DFT results

Calculations on an O atom (bonded to 3 In; to 4 In without the defect; 3.53 Å from the defect) at interstitial H (charge -1; as a hydroxyl; nearest metals Zn at 2.4 Å, Zn at 2.4 Å, Ga at 2.6 Å, In at 2.9 Å and In at 3.5 Å) in low-density amorphous InGaZnO4 (5.24 g/cm³) with r2SCAN meta-GGA (remark: such values missed their lab check; a learned potential made the glass; it may ionize in a larger cell; metals trap two of the electrons, and in HSE06 such forms are almost never as stable as charge +1) yield a C_Q(¹⁷O) of 1.93 MHz and an asymmetry parameter η of the electric field gradient tensor of 0.65.
With HSE06 on r2SCAN geometries, we obtain for an O atom (bonded to 2 In and 2 Zn; 3.82 Å from the defect) at an O vacancy holding one H (charge +1; as H on metal; the missing O was bonded to 1 In, 1 Ga and 1 Zn; nearest metals Ga at 1.8 Å, In at 2.0 Å, Zn at 2.8 Å, In at 3.4 Å and Zn at 3.7 Å) in amorphous oxide with a metal composition of In:Ga:Zn = 5:1:6 (remark: such values missed their lab check; a learned potential made the glass) a C_Q(¹⁷O) of 5.20 MHz.
Calculations on an O atom (bonded to 1 In and 2 Zn; 3.35 Å from the defect) at an O vacancy holding one H (charge +1; as H on metal; the missing O was bonded to 3 In; nearest metals In at 2.1 Å, In at 2.2 Å, In at 2.4 Å, In at 3.1 Å and In at 3.2 Å) in amorphous oxide with a metal composition of In:Ga:Zn = 4:2:3 with r2SCAN meta-GGA (remark: such values missed their lab check; a learned potential made the glass) yield a C_Q(¹⁷O) of 5.78 MHz and an asymmetry parameter η of the electric field gradient tensor of 0.62.
Calculations on an O atom (bonded to 2 Ga and 1 Zn; 2.89 Å from the defect) at an O vacancy holding one H (charge +1; as H on metal; the missing O was bonded to 1 In, 1 Ga and 2 Zn; nearest metals Ga at 1.8 Å, Zn at 1.9 Å, In at 2.4 Å, Zn at 2.6 Å and Ga at 3.6 Å) in amorphous oxide with a metal composition of In:Ga:Zn = 1:3:2 with LAK on r2SCAN geometries (remark: such values missed their lab check; a learned potential made the glass) yield a C_Q(¹⁷O) of 4.94 MHz.
Calculations on an O atom (bonded to 2 In and 2 Zn at 1.89 to 2.17 Å) in amorphous In-Ga-Zn oxide (In:Ga:Zn = 4:1:1) (defect-free, quenched sample 1) with r2SCAN with semicore states (remark: such values missed their lab check; a learned potential made the glass) yield a C_Q(¹⁷O) of 2.44 MHz.
With LAK on r2SCAN geometries, we obtain for an O atom (bonded to 1 In, 1 Ga and 2 Zn; 3.39 Å from the defect) at an O vacancy holding one H (charge +1; as H on metal; the missing O was bonded to 2 In and 2 Zn; nearest metals Zn at 1.8 Å, Zn at 1.9 Å, In at 2.2 Å, In at 2.6 Å and Ga at 3.4 Å) in amorphous oxide with a metal composition of In:Ga:Zn = 2:1:2 (remark: such values missed their lab check; a learned potential made the glass) a C_Q(¹⁷O) of 1.33 MHz.
Calculations on an O atom (bonded to 3 In and 1 Zn; 3.44 Å from the defect) at interstitial H (charge +1; as a hydroxyl; nearest metals Zn at 2.2 Å, In at 2.6 Å, In at 2.7 Å, In at 2.8 Å and In at 2.9 Å) in amorphous In-Ga-Zn oxide (In:Ga:Zn = 10:1:1) with r2SCAN meta-GGA (remark: such values missed their lab check; a learned potential made the glass) yield a C_Q(¹⁷O) of 2.34 MHz and an asymmetry parameter η of the electric field gradient tensor of 0.64.
With LAK on r2SCAN geometries, we obtain for an O atom (bonded to 3 Ga; 2.55 Å from the defect) at an O vacancy (charge 0; the missing O was bonded to 3 Ga; nearest metals Ga at 1.1 Å, Ga at 1.7 Å, Ga at 2.6 Å, Ga at 3.1 Å and Ga at 3.5 Å) in amorphous Ga2O3 (remark: such values missed their lab check; a learned potential made the glass) a C_Q(¹⁷O) of 5.07 MHz.
Calculations on an O atom (bonded to 2 In and 1 Zn; 3.29 Å from the defect) at an O vacancy holding one H (charge +1; as H on metal; the missing O was bonded to 1 In and 3 Zn; nearest metals Zn at 2.0 Å, Zn at 2.1 Å, Zn at 2.4 Å, In at 2.5 Å and In at 3.0 Å) in amorphous oxide with a metal composition of In:Ga:Zn = 3:1:1 with HSE06 on r2SCAN geometries (remark: such values missed their lab check; a learned potential made the glass) yield a C_Q(¹⁷O) of 3.48 MHz.
With r2SCAN with semicore states, we obtain for an O atom (bonded to 3 Ga at 1.85 to 1.92 Å) in a-InGaO (In:Ga = 1:5) (undefected host, quenched structure no. 2) (remark: such values missed their lab check; a learned potential made the glass) a C_Q(¹⁷O) of 4.03 MHz.
Calculations on an O atom (bonded to 3 Ga; 2.84 Å from the defect) at an O vacancy holding one H (charge -1; as H on metal; the missing O was bonded to 2 In and 1 Ga; nearest metals Ga at 1.5 Å, In at 2.0 Å, In at 2.4 Å, Ga at 3.0 Å and Ga at 3.4 Å) in a-InGaO (In:Ga = 1:2) with LAK on r2SCAN geometries (remark: such values missed their lab check; a learned potential made the glass; metals trap two of the electrons, and in HSE06 such forms are almost never as stable as charge +1) yield a C_Q(¹⁷O) of 5.87 MHz.
With LAK on r2SCAN geometries, we obtain for an O atom (bonded to 2 In and 1 Ga; 3.28 Å from the defect) at interstitial H (charge -1; as H on metal; nearest metals In at 1.8 Å, Ga at 2.7 Å, In at 2.8 Å, Ga at 2.9 Å and Ga at 3.1 Å) in a-InGaO (In:Ga = 1:1) (remark: such values missed their lab check; a learned potential made the glass; usually not the lowest form at this charge) a C_Q(¹⁷O) of 5.28 MHz.
Calculations on an O atom (bonded to 3 In and 1 Zn; 3.87 Å from the defect) at an O vacancy (charge 0; the missing O was bonded to 2 In, 1 Ga and 1 Zn; nearest metals Zn at 1.4 Å, In at 2.3 Å, In at 2.4 Å, Ga at 2.4 Å and Zn at 3.5 Å) in amorphous In-Ga-Zn oxide (In:Ga:Zn = 2:1:1) with LAK on r2SCAN geometries (remark: such values missed their lab check; a learned potential made the glass; it may ionize in a larger cell) yield a C_Q(¹⁷O) of 2.01 MHz.
Calculations on an O atom (bonded to 4 Zn; 3.15 Å from the defect) at an O vacancy (charge +2; the missing O was bonded to 1 In and 3 Zn; nearest metals In at 2.3 Å, Zn at 2.4 Å, Zn at 2.5 Å, Zn at 2.7 Å and Zn at 3.3 Å) in a-InZnO (In:Zn = 1:2) with LAK on r2SCAN geometries (remark: such values missed their lab check; a learned potential made the glass) yield a C_Q(¹⁷O) of -2.33 MHz.
With HSE06 on r2SCAN geometries, we obtain for an O atom (bonded to 4 In; 3.65 Å from the defect) at interstitial H (charge -1; as a hydroxyl; nearest metals Zn at 2.7 Å, In at 2.8 Å, In at 2.8 Å, In at 2.8 Å and Zn at 2.9 Å) in amorphous oxide with a metal composition of In:Ga:Zn = 5:1:3 (remark: such values missed their lab check; a learned potential made the glass; it may ionize in a larger cell; metals trap two of the electrons, and in HSE06 such forms are almost never as stable as charge +1; includes a lasting rearrangement of the glass) a C_Q(¹⁷O) of 2.23 MHz.
With r2SCAN with semicore states, we obtain for an O atom (bonded to 4 In at 2.09 to 2.31 Å) (the higher in coupling of 2 such) in amorphous In-Ga oxide (In:Ga = 3:1) (defect-free, quenched sample 1) (remark: such values missed their lab check; a learned potential made the glass; the sign means little, as η is near 1) a C_Q(¹⁷O) of 2.22 MHz.
Calculations on an O atom (bonded to 4 Zn; 3.30 Å from the defect) at an O vacancy holding one H (charge -1; as H on metal; the missing O was bonded to 4 Zn; nearest metals Zn at 1.8 Å, Zn at 1.9 Å, Zn at 2.1 Å, Zn at 2.7 Å and Zn at 3.1 Å) in a-InZnO (In:Zn = 1:5) with HSE06 on r2SCAN geometries (remark: such values missed their lab check; a learned potential made the glass; it may ionize in a larger cell; metals trap two of the electrons, and in HSE06 such forms are almost never as stable as charge +1) yield a C_Q(¹⁷O) of 1.98 MHz.
Calculations on an O atom (bonded to 4 Zn; 3.14 Å from the defect) at an O vacancy holding two H (charge +2; as one H on metal and a hydroxyl; the missing O was bonded to 2 Ga and 2 Zn; nearest metals Ga at 1.8 Å, Zn at 2.6 Å, Zn at 2.9 Å, Ga at 3.0 Å and Zn at 3.1 Å) in a-GaZnO (Ga:Zn = 1:1) with LAK on r2SCAN geometries (remark: such values missed their lab check; a learned potential made the glass) yield a C_Q(¹⁷O) of 1.67 MHz.
Calculations on an O atom (bonded to 1 In, 1 Ga and 1 Zn; 2.98 Å from the defect) at an O vacancy (charge 0; the missing O was bonded to 1 In, 1 Ga and 2 Zn; nearest metals Ga at 1.8 Å, Zn at 1.9 Å, Zn at 2.4 Å, In at 2.5 Å and In at 3.4 Å) in amorphous oxide with a metal composition of In:Ga:Zn = 3:1:2 with HSE06 on r2SCAN geometries (remark: such values missed their lab check; a learned potential made the glass) yield a C_Q(¹⁷O) of 4.88 MHz.
Calculations on an O atom (bonded to 1 In and 3 Ga at 1.87 to 2.18 Å) in amorphous In-Ga-Zn oxide (In:Ga:Zn = 1:2:1) (defect-free, quenched sample 2) with r2SCAN with semicore states (remark: such values missed their lab check; a learned potential made the glass) yield a C_Q(¹⁷O) of -3.21 MHz.
With LAK on r2SCAN geometries, we obtain for an O atom (bonded to 2 In and 2 Zn at 1.96 to 2.19 Å) in amorphous In-Ga-Zn oxide (In:Ga:Zn = 1:1:4) (defect-free, quenched sample 3) (remark: such values missed their lab check; a learned potential made the glass) a C_Q(¹⁷O) of -2.39 MHz.
With r2SCAN meta-GGA, we obtain for an O atom (bonded to 1 Ga and 2 Zn; 3.85 Å from the defect) at interstitial H (charge -1; as a hydroxyl; nearest metals Zn at 2.5 Å, Zn at 2.5 Å, Zn at 2.6 Å, Zn at 2.8 Å and Zn at 3.0 Å) in amorphous In-Ga-Zn oxide (In:Ga:Zn = 1:3:6) (remark: such values missed their lab check; a learned potential made the glass; it may ionize in a larger cell; metals trap two of the electrons, and in HSE06 such forms are almost never as stable as charge +1; the sign means little, as η is near 1) a C_Q(¹⁷O) of 3.22 MHz and an asymmetry parameter η of the electric field gradient tensor of 0.99.